Within r2SCAN+rVV10, tetragonal Ag<sub>2</sub>CdCl<sub>4</sub> (I-42m, tetragonal) is found to have an E(VB) − E(VB−1) of 0.00 eV.
Within DFT (r2SCAN), tetragonal Ca<sub>11</sub>(CN<sub>2</sub>)<sub>2</sub>N<sub>6</sub> (P4<sub>2</sub>/mnm, tetragonal) is found to have an E(VB) − E(VB−1) of 0.00 eV.
ZrSeS (P63mc) was studied in r2SCAN+rVV10, where its E(VB) − E(VB−1) equals 0.00 eV.
monoclinic K<sub>3</sub>TeF<sub>7</sub> (Cm, monoclinic) was studied in DFT (r2SCAN), where its E(VB) − E(VB−1) equals 1.43 eV.
cubic ordered NaBr<sub>0.25</sub>Cl<sub>0.75</sub> (Pm-3m, cubic) was studied in DFT (r2SCAN), where its E(VB) − E(VB−1) equals 0.00 eV.
Within r2SCAN+rVV10, YCl3 (P-31c) is found to have an E(VB) − E(VB−1) of 0.13 eV.
SmTb(PO4)2 (I-4m2) was studied in DFT (r2SCAN), where its E(VB) − E(VB−1) equals 0.03 eV.
orthorhombic CsAgCu<sub>2</sub>Cl<sub>4</sub> (I222, orthorhombic) was studied in r2SCAN+rVV10, where its E(VB) − E(VB−1) equals 0.59 eV.